Simulation summary

## indium gallium oxide (amorphous, 1 In per 2 Ga), O atom (bonded to 3 Ga; 3.59 Å from the defect) at an O vacancy (charge +2; the missing O was bonded to 1 In and 2 Ga; nearest metals Ga at 2.0 Å, Ga at 2.3 Å, In at 2.5 Å, Ga at 2.9 Å and Ga at 3.1 Å)
r2SCAN results
remark: not checked against measurements; a learned potential made the glass; without the cell's charged background, about 0.2 eV higher per unit of positive charge; with the core hole its sign may differ
O 1s XPS binding energy shift (initial-state approximation) referenced to the mean of all O sites in the defect-free film: 0.44 eV
change in the atom's initial-state O 1s binding energy on introducing the defect: 0.28 eV